Calculated properties

crystal	space group	case	lab value	theory	remark	result
orthorhombic TiRe4Si5	Cmmm	-	-	r2SCAN	-	ΔEf -0.54 eV per atom
tetragonal Mn4Al5Sn	P4/nmm	-	-	r2SCAN	-	density 4.97 g/cm^3; decomposition energy (negative if stable) 61 meV/atom; cohesive energy 3.63 eV per atom; DOS(EF) 0.41 per eV per atom
monoclinic Pt6Al3Ge2Si(1 0 0)	P21	-	-	the study of adsorption in BEEF-vdW (on RPBE's structures)	-	BEEF-vdW ensemble spread of the H* binding energy 0.11 eV; σ(E_ads) of CO from the BEEF-vdW ensemble 0.20 eV; standard deviation of E_ads(H) − E_ads(CO) over the BEEF-vdW ensemble 0.13 eV
monoclinic Li6Sn8SbBr24(1 1 1)	C2/c	-	-	r2SCAN	perhaps lowered by a distortion	E_surf 0.07 J m-2
SnGe3O8	Cmmm	(100) surface	-	r2SCAN	-	E_surf 1.15 J m-2
AlB2-type YB2	P6/mmm	-	-	r2SCAN+rVV10	-	shear modulus 160 GPa; elastic modulus (E) 365 GPa
trigonal Nb6Si2O11	P-3m1	-	-	r2SCAN	-	ΔEf -2.56 eV per atom
monoclinic Al4SiO8	P21/c	-	Al4SiO8 (mullite, Pbam): bulk modulus 166.5 GPa (single crystal, 298 K, derived from single-crystal elastic constants, resonant ultrasound spectroscopy)	r2SCAN	-	bulk modulus B 261 GPa
tetragonal Zr2RuPd2(0 0 1)	I4/mmm	-	-	r2SCAN	-	E_surf 1.81 J m-2
hexagonal ZrNbRh6	P63/mmc	-	-	r2SCAN	-	magnetization M 0.00 μ_B/atom
MoGaAl	Cmcm	-	-	r2SCAN	-	bulk modulus B 161 GPa
Ti3AlB4	P63/mmc	-	-	r2SCAN	-	cell volume per atom 10.7 Å^3/atom
trigonal Pd2PTe3	P-3m1	-	-	r2SCAN	-	computed Eg 0.00 eV
trigonal Co31Pt9Cu6Ge2	P3m1	-	-	r2SCAN	-	cell volume per atom 12.0 Å^3/atom
tetragonal TiO2	I4/mmm	-	TiO2 (anatase, I41/amd): smallest direct gap 3.5 eV	HSE06	-	computed minimum direct band gap 3.86 eV
cubic PbPtTe	P213	-	-	r2SCAN	-	bulk modulus B 91 GPa
trigonal Cs3K(TeO3)2	P321	-	-	r2SCAN+rVV10	-	ΔEf -1.68 eV per atom
Sb2O5	Pnma	-	Sb2O5 (phase not stated): band gap 3.0 eV (anodic passive film on the metal)	r2SCAN	-	computed Eg 1.34 eV
Hg3Au2Ir3Te6	Cmcm	-	-	r2SCAN	-	bulk modulus B 82 GPa
In3SbO6	R-3	-	-	r2SCAN	-	magnetization M 0.00 μ_B/atom
trigonal Cr4Ge2O9Cl2(0001)	P321	-	-	r2SCAN+U+rVV10	-	E_surf 0.06 J m-2
tetragonal CoSi3P4	I-42m	-	-	r2SCAN	-	computed Eg 0.00 eV
trigonal NaRuO3	P-31c	-	-	r2SCAN	-	max. atomic moment 1.42 μB; magnetic polarization J 0.00 T
monoclinic NaGdI4	P2/m	-	-	r2SCAN	-	computed minimum direct band gap 2.37 eV